- P at the (10-13)[1-210] symmetric tilt grain boundary in hcp Ru, 1.5 solute atoms/nm²: RPBE (remark: the same calculation in r2SCAN missed its lab check) energy change on moving the solute from its most stable bulk Ru site to the most stable segregation site (negative if bound) -1.03 eV